Computed values

Co3TaTi2 (space group P4/mmm) was studied in SevenNet-l3i5 (machine-learned potential) (remark: without LO-TO splitting), where its highest Γ-point phonon frequency equals 179 cm-1.
LaTlSSe (space group R3m) was studied in PBEsol (remark: without LO-TO splitting), where its highest Γ-point phonon frequency equals 205 cm-1.
Within r²SCAN, Sc_Cu (site 2 of 2) in Nb2Cu3O8 (space group P-1) (16.7% Sc substitution) (remark: not the ground state; doubtful: two programs disagree under PBEsol) is found to have a M_tot per cell of 4 μB.
Within HISS, a (101)-oriented AlMn surface (space group P4/mmm) (slab thickness = 6.4 Å) (remark: doubtful: it includes the strain energy of another functional's geometry) is found to have a surface energy of 1.04 J m-2.
The (0001) surface of Mn (space group P63/mmc) (9.9 Å film) was studied in r²SCAN, where its surface energy equals 2.99 J m-2.
Ag_Au (site 3 of 4) in Au8Pd3 (space group C2/m) (site fraction 1/24) was studied in HSE06, where its energy of substitution equals -0.08 eV.
Within PBEsol, TiZrIn2F10 (space group Cm) is found to have a ρ_calc of 3.332 g/cc, an average nearest-neighbour interatomic distance of 2.016 angstrom, a lattice constant a of 10.00 angstrom, a b lattice parameter of 7.645 angstrom, a c of 8.071 angstrom and a β (conventional cell) of 115.5 deg.
Within r²SCAN+rVV10, MnTi2S6 (space group C2/m) is found to have a net spin moment of 0.33 μ_B/atom.
Within HSE12s, AgCu2Al4 (space group Fmm2) is found to have a theoretical electronic band gap of 0.00 eV.
Within optB86b-vdW, a (110)-oriented post-perovskite SnCaO3 surface (slab thickness = 9.0 Å) (remark: doubtful: it includes the strain energy of another functional's geometry) is found to have a surface energy of 1.83 J m-2.
Within HSE06, Sn_Sb (next to 1 Al and 3 In) in AlInAsSb (space group R3m) (site fraction 1/8) (remark: doubtful) is found to have a M_tot per cell of 0.000 μB and a maximum site-projected spin moment of 0.000 μB.
Sc_V in VMg2O4 (space group Fd-3m) (site fraction 1/4) was studied in r²SCAN, where its D(E) averaged from about 0.4 eV below to about 0.4 eV above EF equals 0.242 states/eV per atom, its DOS spin polarization near EF equals 89.45 %, its M_tot per cell equals 1.999 μB and its maximum site-projected spin moment equals 0.968 μB.
Ca2HfPbO6 (space group P21/c) was studied in PBEsol (remark: doubtful), where its directional harmonic mean hole mass ⟨1/mh*⟩⁻¹ equals 1.266 m₀.
Within PET-OMat-S (machine-learned potential), Ni2CoFe2 (space group R-3m) is found to have a modulus of rigidity (Hill average) of 58.07 GPa, an E_VRH of 156.4 GPa, an elastic stiffness constant C11 of 276.8 GPa, an elastic stiffness constant C12 of 135.4 GPa, an elastic stiffness constant C13 of 93.67 GPa and an elastic stiffness constant C33 of 328.3 GPa.
F_i^0 in Fe2CdO4 (space group I41/amd) (28 atoms per supercell, pure elements as reference) was studied in MS-B86bl (remark: doubtful: it includes the strain energy of another functional's geometry), where its defect formation enthalpy ΔHf equals -0.24 eV.
Within AM05, Ni3Cu2Pt2Rh (space group C2/m) is found to have a D(E) averaged from about 0.4 eV below to about 0.4 eV above EF of 1.460 states/eV per atom.
Within SevenNet-l3i5 (machine-learned potential), V_Ag^0 in CuAgBa2Te2F2 (space group P-4m2) (32 atoms per supercell, pure elements as reference) is found to have a defect formation enthalpy ΔHf of -0.06 eV.
In2Co (space group I4/mcm) was studied in PBEsol (remark: without LO-TO splitting), where its highest Γ-point phonon frequency equals 239 cm-1.
Within PBEsol, a (110)-oriented Co3MoTi4 surface (space group P4/mmm) (slab thickness = 8.5 Å) is found to have a work function φ of 4.29 eV.
Within PBEsol, the (010) surface of Cd2HgTe3 (space group Cc) (6.9 Å film) is found to have an electron affinity of 3.92 eV.
Within HSE06, the (010) surface of InGa2AlO6 (space group C2/c) (9.0 Å film) is found to have a surface energy of 1.19 J m-2.
Within HSE06, S_As (site 6 of 8) in Al3InB4As8 (space group Cm) (site fraction 1/24) is found to have a D(E) averaged from about 0.4 eV below to about 0.4 eV above EF of 0.077 states/eV per atom.
Within r²SCAN, the (001) surface of Mg3MoN3 (space group Cmcm) (6.7 Å film) is found to have a work function φ of 3.40 eV.
H substituting for O (site 4 of 6) in P2WO8 (space group P-1) (1 in 32) was studied in r²SCAN+rVV10 (remark: doubtful: differences from other cells or methods may come from unequal k-meshes, smearings or other settings), where its maximum site-projected spin moment equals 0.206 μB.